{"formula": "bare monoclinic HfO2(-111)", "case": "surface Hf atom (bonded to 5 O, and to N of the adsorbate; 1.1 Å below the adsorbate-free surface's top heavy atom) beside the adsorbed product of the step Hf(NMe2)3* → Hf(NMe2)2* + NMe2* (earlier: Hf(NMe2)4 dissociates at its bond to NMe2), coverage 0.76 per nm²", "xc": "r2SCAN ΔSCF on r2SCAN+rVV10 geometries", "remark": "its lab check passed, but had no case like this; the product may have lower forms; less sure for a transition metal in a compound", "Hf 4f7/2 CLS relative to the substrate component [eV]": -0.03, "initial-state Hf 4f7/2 chemical shift referenced to the substrate signal [eV]": -0.04, "Hf 4f7/2 XPS shift due to final-state effects, measured from the substrate's own peak [eV]": 0.01}